First-principles data

TiFe5Co6 [Cmmm] by r2SCAN => average Bader volume of Ti 9.1 Å³, average Bader volume of Fe 11.2 Å³, average Bader volume of Co 12.6 Å³
Au2In2Sn [Cmcm] by r2SCAN => average Bader volume of Au 26.5 Å³, average Bader volume of In 21.7 Å³, average Bader volume of Sn 25.4 Å³
K2Sc2SnO6 [No. 12] by r2SCAN => average Bader volume of K 18.9 Å³, average Bader volume of Sc 8.5 Å³, average Bader volume of Sn 10.3 Å³, average Bader volume of O 15.8 Å³
BaHfCl6 [No. 15] by r²SCAN+rVV10 => average Bader volume of Ba 25.9 Å³, average Bader volume of Hf 11.3 Å³, average Bader volume of Cl 31.5 Å³
Cu3AuS2 [No. 166] by r2SCAN => average Bader volume of Cu 18.3 Å³, average Bader volume of Au 27.3 Å³, average Bader volume of S 21.5 Å³
Ba2GaBiP [P21/m] by r²SCAN+rVV10 => average Bader volume of Ba 30.7 Å³, average Bader volume of Ga 24.7 Å³, average Bader volume of Bi 51.1 Å³, average Bader volume of P 35.9 Å³
Mg4IrCu [I422] by r2SCAN => average Bader volume of Mg 8.0 Å³, average Bader volume of Ir 48.8 Å³, average Bader volume of Cu 27.1 Å³
C2H7B7ClIP2 [No. 14] by r²SCAN+rVV10 => average Bader volume of C 13.0 Å³, average Bader volume of H 9.4 Å³, average Bader volume of B 5.6 Å³, average Bader volume of P 24.1 Å³, average Bader volume of I 46.8 Å³, average Bader volume of Cl 32.5 Å³
ZrW6Mo5 [No. 71] by r2SCAN => average Bader volume of Zr 12.6 Å³, average Bader volume of W 17.4 Å³, average Bader volume of Mo 15.4 Å³
BaCo2Ga3 [No. 63] by r2SCAN => average Bader volume of Ba 25.0 Å³, average Bader volume of Co 14.8 Å³, average Bader volume of Ga 17.7 Å³
ZnMnTeO6 [No. 163] by r²SCAN+U => average Bader volume of Zn 9.2 Å³, average Bader volume of Mn 6.6 Å³, average Bader volume of Te 8.4 Å³, average Bader volume of O 12.0 Å³
Mg6MnVO8 [No. 123] by r²SCAN+U => average Bader volume of Mg 4.5 Å³, average Bader volume of Mn 8.9 Å³, average Bader volume of V 9.3 Å³, average Bader volume of O 13.6 Å³